First-principles data

## tetragonal ordered Ba0.5Sr0.5AgO2 (space group P4/mmm)
r2SCAN results
elastic shear modulus: 52 GPa
Young's modulus E: 132 GPa

## tetragonal MgAl2SiAs4 (space group I-42m)
r2SCAN results
elastic shear modulus: 39 GPa
Young's modulus E: 98 GPa

## 8H-SiC (space group P63mc)
r2SCAN results
elastic shear modulus: 202 GPa
Young's modulus E: 467 GPa
measured: SiC (6H, P63mc): Young's modulus 450 GPa (approximate value); SiC (phase not stated): shear modulus 190 GPa (typical value)

## tetragonal PbBiTeI3 (space group P-4m2)
r²SCAN+rVV10 results
elastic shear modulus: 7 GPa
Young's modulus E: 18 GPa

## trigonal MgBe4Te4S (space group P3m1)
r²SCAN+rVV10 results
elastic shear modulus: 34 GPa
Young's modulus E: 87 GPa

## tetragonal HfTi3Ir4GeSb3 (space group P-4m2)
r2SCAN results
elastic shear modulus: 52 GPa
Young's modulus E: 142 GPa

## rhombohedral HfAs2S2 (space group R-3m)
r²SCAN+rVV10 results
elastic shear modulus: 21 GPa
Young's modulus E: 52 GPa

## cubic NbCo (space group Pm-3m)
r2SCAN results
elastic shear modulus: 82 GPa
Young's modulus E: 216 GPa

## tetragonal BaSe2 (barium diselenide) (space group I4/mcm)
r²SCAN+rVV10 results
elastic shear modulus: 20 GPa
Young's modulus E: 53 GPa

## KCa3GaAl2Ge3O14 (space group P1)
r²SCAN+rVV10 results
elastic shear modulus: 43 GPa
Young's modulus E: 112 GPa

## hexagonal Pb3Cd2O8 (space group P6_3mc)
r2SCAN results
elastic shear modulus: 30 GPa
Young's modulus E: 83 GPa

## trigonal Ba6PdPt2 (space group P-3m1)
r²SCAN+rVV10 results
elastic shear modulus: 7 GPa
Young's modulus E: 17 GPa

## hexagonal Ag6ZnSi (space group P-6m2)
r2SCAN results
elastic shear modulus: 16 GPa
Young's modulus E: 47 GPa

## tetragonal Zr3RuC (space group P4/mmm)
PBEsol results
elastic shear modulus: 82 GPa
Young's modulus E: 213 GPa

## MgCd2ZnO4 (space group Imma)
r2SCAN results
elastic shear modulus: 65 GPa
Young's modulus E: 172 GPa

## tetragonal ZnSc8Hf4Zr2N15 (space group I4/m)
r2SCAN results
elastic shear modulus: 168 GPa
Young's modulus E: 408 GPa

## rhombohedral ZrTi6N7 (space group R-3)
r2SCAN results
elastic shear modulus: 185 GPa
Young's modulus E: 456 GPa

## orthorhombic YSc2O4 (space group Cmcm)
r2SCAN results
elastic shear modulus: 101 GPa
Young's modulus E: 257 GPa

## rock-salt MgS (space group Fm-3m)
r²SCAN+rVV10 results
elastic shear modulus: 59 GPa
Young's modulus E: 143 GPa

## orthorhombic In3SbTe2 (IST) (space group Immm)
r²SCAN+rVV10 results
elastic shear modulus: 27 GPa
Young's modulus E: 69 GPa

## orthorhombic TaCoSi (space group Pnma)
r2SCAN results
elastic shear modulus: 150 GPa
Young's modulus E: 377 GPa

## tetragonal CuAlSi2As4 (space group I-42m)
r2SCAN results
elastic shear modulus: 49 GPa
Young's modulus E: 123 GPa

## cubic hafnium molybdate (space group P2_13)
r²SCAN+rVV10 results
elastic shear modulus: 31 GPa
Young's modulus E: 85 GPa

## rhombohedral MgNiO2 (space group R-3m)
r2SCAN results
elastic shear modulus: 118 GPa
Young's modulus E: 294 GPa

## trigonal Sr2LaGe3O9 (space group P-3m1)
r²SCAN+rVV10 results
elastic shear modulus: 115 GPa
Young's modulus E: 286 GPa

## hexagonal CaIn2P2 (space group P6_3/mmc)
r²SCAN+rVV10 results
elastic shear modulus: 40 GPa
Young's modulus E: 99 GPa

## rhombohedral Zr2BeBN (space group R-3m)
r2SCAN results
elastic shear modulus: 176 GPa
Young's modulus E: 414 GPa

## Cr2B5 (space group P-3m1)
r2SCAN results
elastic shear modulus: 247 GPa
Young's modulus E: 574 GPa

## monoclinic Ag2SeO3 (silver selenite) (space group P2_1/c)
r²SCAN+rVV10 results
elastic shear modulus: 9 GPa
Young's modulus E: 26 GPa

## cubic Mn3VS4 (space group Pm-3m)
r²SCAN+rVV10 results
elastic shear modulus: 53 GPa
Young's modulus E: 133 GPa

## Ca3IrN3 (space group Cmcm)
r2SCAN results
elastic shear modulus: 57 GPa
Young's modulus E: 143 GPa

## cubic Sc3GaB (space group Pm-3m)
PBEsol results
elastic shear modulus: 55 GPa
Young's modulus E: 135 GPa